Calculations on Rb3La2NpSe6 [C2/m] with r²SCAN+rVV10 yield a mean Bader atomic volume of rubidium of 29.0 Å^3, a mean Bader atomic volume of lanthanum of 22.4 Å^3, a mean Bader atomic volume of neptunium of 22.8 Å^3 and a mean Bader atomic volume of selenium of 40.4 Å^3.
Calculations on triclinic C10H6N6O3 [P-1] with r²SCAN+rVV10 yield a mean Bader atomic volume of carbon of 10.1 Å^3, a mean Bader atomic volume of hydrogen of 5.5 Å^3, a mean Bader atomic volume of oxygen of 16.6 Å^3 and a mean Bader atomic volume of nitrogen of 12.3 Å^3.
With r2SCAN, we obtain for orthorhombic Rh3Pd2Ga3 [Immm] a mean Bader atomic volume of rhodium of 16.3 Å^3, a mean Bader atomic volume of palladium of 15.3 Å^3 and a mean Bader atomic volume of gallium of 10.8 Å^3.
With r2SCAN, we obtain for orthorhombic HfCuZn [Immm] a mean Bader atomic volume of hafnium of 14.8 Å^3, a mean Bader atomic volume of copper of 16.1 Å^3 and a mean Bader atomic volume of zinc of 16.0 Å^3.
With r2SCAN, we obtain for tetragonal Ra2ZnGe2O7 [P-42_1m] a mean Bader atomic volume of radium of 28.5 Å^3, a mean Bader atomic volume of zinc of 11.5 Å^3, a mean Bader atomic volume of germanium of 8.5 Å^3 and a mean Bader atomic volume of oxygen of 16.8 Å^3.
Calculations on triclinic Bi3W2SbO12 [P1] with r2SCAN yield a mean Bader atomic volume of bismuth of 18.6 Å^3, a mean Bader atomic volume of tungsten of 9.0 Å^3, a mean Bader atomic volume of antimony of 17.6 Å^3 and a mean Bader atomic volume of oxygen of 13.2 Å^3.
With r2SCAN, we obtain for cubic ordered Hf0.5Zr0.5Zn [Fm-3m] a mean Bader atomic volume of hafnium of 17.1 Å^3, a mean Bader atomic volume of zirconium of 16.4 Å^3 and a mean Bader atomic volume of zinc of 19.2 Å^3.
Calculations on cubic MnCoRuGa [F-43m] with r2SCAN yield a mean Bader atomic volume of manganese of 10.2 Å^3, a mean Bader atomic volume of cobalt of 12.0 Å^3, a mean Bader atomic volume of ruthenium of 16.9 Å^3 and a mean Bader atomic volume of gallium of 11.6 Å^3.
With r2SCAN, we obtain for monoclinic Ag2P7 [C2/m] a mean Bader atomic volume of silver of 21.8 Å^3 and a mean Bader atomic volume of phosphorus of 20.0 Å^3.
With r²SCAN+rVV10, we obtain for orthorhombic Cs3Pb2I4Cl3 [Imm2] a mean Bader atomic volume of cesium of 42.1 Å^3, a mean Bader atomic volume of lead of 24.4 Å^3, a mean Bader atomic volume of iodine of 57.3 Å^3 and a mean Bader atomic volume of chlorine of 35.4 Å^3.
With r²SCAN+rVV10, we obtain for orthorhombic CaSn2O3 [Pnma] a mean Bader atomic volume of calcium of 11.9 Å^3, a mean Bader atomic volume of tin of 25.5 Å^3 and a mean Bader atomic volume of oxygen of 14.9 Å^3.
With r²SCAN+rVV10, we obtain for triclinic C2H8ONI [P-1] a mean Bader atomic volume of carbon of 7.6 Å^3, a mean Bader atomic volume of hydrogen of 4.6 Å^3, a mean Bader atomic volume of oxygen of 15.4 Å^3, a mean Bader atomic volume of nitrogen of 12.9 Å^3 and a mean Bader atomic volume of iodine of 52.5 Å^3.
Calculations on monoclinic Rb3UTe4 [P2/c] with r²SCAN+rVV10 yield a mean Bader atomic volume of rubidium of 31.0 Å^3, a mean Bader atomic volume of uranium of 22.5 Å^3 and a mean Bader atomic volume of tellurium of 54.7 Å^3.
With r2SCAN, we obtain for cubic TaFe4Ni [F-43m] a mean Bader atomic volume of tantalum of 14.4 Å^3, a mean Bader atomic volume of iron of 11.9 Å^3 and a mean Bader atomic volume of nickel of 13.2 Å^3.
Calculations on monoclinic RbCO2F [P2_1/m] with r2SCAN yield a mean Bader atomic volume of rubidium of 26.4 Å^3, a mean Bader atomic volume of carbon of 3.7 Å^3, a mean Bader atomic volume of oxygen of 19.0 Å^3 and a mean Bader atomic volume of fluorine of 16.9 Å^3.
Calculations on monoclinic Rb4ThMo4O16 [C2/c] with r2SCAN yield a mean Bader atomic volume of rubidium of 26.5 Å^3, a mean Bader atomic volume of thorium of 17.2 Å^3, a mean Bader atomic volume of molybdenum of 11.0 Å^3 and a mean Bader atomic volume of oxygen of 17.5 Å^3.
With r²SCAN+rVV10, we obtain for monoclinic K2MgP2S6 [P2_1/c] a mean Bader atomic volume of potassium of 21.9 Å^3, a mean Bader atomic volume of magnesium of 5.9 Å^3, a mean Bader atomic volume of phosphorus of 10.8 Å^3 and a mean Bader atomic volume of sulfur of 32.6 Å^3.
Calculations on FrCrVF6 [Imma] with r²SCAN+U yield a mean Bader atomic volume of francium of 40.8 Å^3, a mean Bader atomic volume of chromium of 7.6 Å^3, a mean Bader atomic volume of vanadium of 10.0 Å^3 and a mean Bader atomic volume of fluorine of 14.3 Å^3.
With r2SCAN, we obtain for monoclinic Ba2ZnSi [P2_1/m] a mean Bader atomic volume of barium of 33.3 Å^3, a mean Bader atomic volume of zinc of 31.2 Å^3 and a mean Bader atomic volume of silicon of 39.1 Å^3.
With r2SCAN, we obtain for monoclinic Ca2ZnSn2 [C2/m] a mean Bader atomic volume of calcium of 15.8 Å^3, a mean Bader atomic volume of zinc of 21.9 Å^3 and a mean Bader atomic volume of tin of 39.4 Å^3.
With r2SCAN, we obtain for CuAuF4 [I4/mcm] a mean Bader atomic volume of copper of 10.4 Å^3, a mean Bader atomic volume of gold of 17.3 Å^3 and a mean Bader atomic volume of fluorine of 11.5 Å^3.
Calculations on trigonal ThScZn2Ga2 [P-3m1] with r2SCAN yield a mean Bader atomic volume of thorium of 25.6 Å^3, a mean Bader atomic volume of scandium of 11.7 Å^3, a mean Bader atomic volume of zinc of 18.1 Å^3 and a mean Bader atomic volume of gallium of 21.6 Å^3.
Calculations on tetragonal Sc3TiCu4 [P4/mmm] with r2SCAN yield a mean Bader atomic volume of scandium of 11.5 Å^3, a mean Bader atomic volume of titanium of 11.7 Å^3 and a mean Bader atomic volume of copper of 21.0 Å^3.
With r2SCAN, we obtain for monoclinic K2Hg3IrO6 [C2/m] a mean Bader atomic volume of potassium of 17.4 Å^3, a mean Bader atomic volume of mercury of 22.4 Å^3, a mean Bader atomic volume of iridium of 11.7 Å^3 and a mean Bader atomic volume of oxygen of 12.5 Å^3.
With r²SCAN+U, we obtain for triclinic V5O12 [P1] a mean Bader atomic volume of vanadium of 6.6 Å^3 and a mean Bader atomic volume of oxygen of 12.8 Å^3.
With r²SCAN+rVV10, we obtain for orthorhombic lanthanum(III) telluride [Pnma] a mean Bader atomic volume of lanthanum of 23.4 Å^3 and a mean Bader atomic volume of tellurium of 41.4 Å^3.
With r2SCAN, we obtain for orthorhombic La4RhAu3 [Pmm2] a mean Bader atomic volume of lanthanum of 23.4 Å^3, a mean Bader atomic volume of rhodium of 27.4 Å^3 and a mean Bader atomic volume of gold of 31.2 Å^3.
Calculations on cubic CeIr2 [Fd-3m] with r2SCAN yield a mean Bader atomic volume of cerium of 17.7 Å^3 and a mean Bader atomic volume of iridium of 18.4 Å^3.
With r2SCAN, we obtain for tetragonal Zr2Zn2Al [P4/mbm] a mean Bader atomic volume of zirconium of 16.4 Å^3, a mean Bader atomic volume of zinc of 20.7 Å^3 and a mean Bader atomic volume of aluminum of 16.3 Å^3.
Calculations on monoclinic AuTeBr [P2_1/c] with r²SCAN+rVV10 yield a mean Bader atomic volume of gold of 23.0 Å^3, a mean Bader atomic volume of tellurium of 30.5 Å^3 and a mean Bader atomic volume of bromine of 33.1 Å^3.
Calculations on orthorhombic Ti3Ga2Al3 [Pmmm] with r2SCAN yield a mean Bader atomic volume of titanium of 12.3 Å^3, a mean Bader atomic volume of gallium of 20.9 Å^3 and a mean Bader atomic volume of aluminum of 15.3 Å^3.
Calculations on spinel silver tungstate with r2SCAN yield a mean Bader atomic volume of silver of 17.2 Å^3, a mean Bader atomic volume of tungsten of 11.6 Å^3 and a mean Bader atomic volume of oxygen of 14.0 Å^3.